compound & space group & case & method & remark & surface energy [J/m²] \\
\hline
Li$_2$Pd$_3$Au$_7$ & Fmmm, orthorhombic & (012) facet & r2SCAN+rVV10 & - & 1.37 \\
CaMg$_4$Ir & Cmcm, orthorhombic & (021) facet & r2SCAN & - & 0.82 \\
CaY$_2$Te$_4$ & C2/m, monoclinic & (101) facet & r2SCAN & - & 0.39 \\
Bi$_5$Se$_5$S$_2$ & C2/m, monoclinic & (001) facet & r2SCAN+rVV10 & - & 0.30 \\
Bi3NbO7 & P-1 & (010) surface & r2SCAN+rVV10 & - & 0.71 \\
Y4PtAl & F-43m & (111) surface & r2SCAN & - & 1.16 \\
Rb2Te2 & P-62m & (11-20) surface & r2SCAN+D3 & may be polar & 0.31 \\
ordered Ba$_{0.25}$Sr$_{0.75}$TiO$_3$ & P4/mmm, tetragonal & (001) facet & r2SCAN & - & 1.10 \\
HfCuSiAs & P4/nmm, tetragonal & (103) facet & PBEsol & - & 1.60 \\
Pd$_2$AgBi & Fm-3m, cubic & (110) facet & r2SCAN & - & 0.82 \\
Sr$_3$Ga$_4$O$_9$ & Cmm2, orthorhombic & (221) facet & r2SCAN & - & 1.23 \\
Sb$_3$S$_4$Cl & C2/m, monoclinic & (201) facet & r2SCAN & - & 0.06 \\
ordered Na$_{0.5}$Li$_{1.5}$SrCd$_6$ & P-6m2, hexagonal & (20-21) facet & r2SCAN & - & 0.62 \\
MgHgTe2 & I-42d & (102) surface & r2SCAN+rVV10 & - & 0.36 \\
Ag$_5$Au$_4$Zn$_2$ & P-1, triclinic & (10-2) facet & r2SCAN & - & 0.97 \\
MgSi2 & P4332 & (100) surface & r2SCAN & perhaps lowered by a distortion & 0.46 \\
Sr$_6$Sb$_3$O & Cmc2$_1$, orthorhombic & (111) facet & r2SCAN+rVV10 & - & 0.55 \\
FeSi-type RuSi & P213 & (221) surface & r2SCAN & may be polar & 2.49 \\
double perovskite Ca$_2$ScTaO$_6$ & - & (11-3) facet & r2SCAN & - & 1.43 \\
CrB-type HfAl & Cmcm & (112) surface & r2SCAN & - & 2.00 \\
TiMo$_7$ & P4/mmm, tetragonal & (111) facet & r2SCAN & - & 3.26 \\
BaTi$_2$Nb$_2$O$_6$ & P4/mmm, tetragonal & (110) facet & r2SCAN & - & 1.34 \\
CaNi2Zn3 & P6/mmm & (20-21) surface, no spin & r2SCAN & - & 1.38 \\
PrFeGe$_3$ & I4mm, tetragonal & (100) facet & r2SCAN & - & 0.97 \\